DFT results

compound, symmetry, case, theory, calculated band-gap energy [eV]
Li4NbAg3O8, "C2/m, #12", on the lattice of Li4NbCu3O8, DFT (r2SCAN), 0.00
SnGe2SiO8, "Cmm2, #35", -, HSE06@PBE, 3.20
Sr4Cl5F3, P-43m, -, DFT (r2SCAN), 5.80
YTeI, -, two-dimensional structure, hybrid DFT (HSE06), 2.73